Calculations on Rh3CuGa2 in P-3m1 with r²SCAN yield a ΔH_f of -0.6 eV/atom.
With GGA-PBEsol, we obtain for LuMoN3 in Ama2 a ΔH_f of -0.9 eV/atom.
Calculations on BaCa2Al in P4/mmm with MACE-MPA-0 (machine-learned potential) yield a ΔH_f of -0.1 eV/atom.
With r2SCAN+SOC, we obtain for Ga5AlN6 in P3m1 a ΔH_f of -0.8 eV/atom.